Calculated properties

At the r2SCAN+U level, ZnV3O(PO4)3 (space group P21) shows a ΔHf of -2.4 eV/atom.